Cu5V2O8 [P-1] / r2SCAN+U / formation energy per atom: -1.42 eV/atom
C2H4B7N7 [Pm] / r2SCAN+rVV10 / formation energy per atom: -1.04 eV/atom
Ag5Pb2O6 [P-31m] / r2SCAN / formation energy per atom: -0.57 eV/atom
CoZn [C2221] / r2SCAN / formation energy per atom: -0.03 eV/atom
CdSc2O4 [Fd-3m] / r2SCANh / formation energy per atom: -3.14 eV/atom
CoNiSi4 [R-3m] / r2SCAN / formation energy per atom: -0.42 eV/atom
delta-WN [P-6m2], without spin polarization / r2SCAN / formation energy per atom: -0.15 eV/atom; vs measured: WN (δ, WC-type, P-6m2): formation enthalpy = -24.5 kJ/mol, or -0.127 eV/atom (298 K)
Sc4SiS2 [Cmcm] / r2SCAN / formation energy per atom: -1.49 eV/atom
ordered ZnTe0.5Se0.5 [I-42d] / HSE06+D3 / formation energy per atom: -0.67 eV/atom
Y3ONS2 [C2/m] / r2SCAN / formation energy per atom: -2.69 eV/atom
PtGeO4 [I41md] / r2SCAN / formation energy per atom: -1.22 eV/atom
Ta9Ir8AuGa2Ge7 [P3m1] / r2SCAN / formation energy per atom: -0.63 eV/atom
ZrSnTe3 [Pnma] / HSE06 / formation energy per atom: -0.74 eV/atom
Ca2TiO3 [Immm] / r2SCAN / formation energy per atom: -3.00 eV/atom
CoNb2O6 [P42/mnm] / r2SCAN+U / formation energy per atom: -2.64 eV/atom
SbB3O6 [P213] / HSE06 / formation energy per atom: -2.19 eV/atom
MoO3 [Ama2] / r2SCAN+rVV10 / formation energy per atom: -2.01 eV/atom; vs measured: MoO3 (Pnma): formation enthalpy = -180 kcal/mol
YAlTeO6 [P-31c] / r2SCAN / formation energy per atom: -2.60 eV/atom
LiO2 [R-3m] / r2SCAN / formation energy per atom: -0.99 eV/atom
Fe2BeSi3 [P-3m1] / r2SCAN / formation energy per atom: 0.02 eV/atom
CuAlOSe [P4/nmm] / r2SCAN / formation energy per atom: -1.22 eV/atom
RbMo3Te3 [P63/m] / r2SCAN / formation energy per atom: -0.60 eV/atom
ZnGa3Ge2Te2 [C2] / r2SCAN+rVV10 / formation energy per atom: -0.14 eV/atom
Mo4S7 [Pm] / r2SCAN+rVV10 / formation energy per atom: -0.89 eV/atom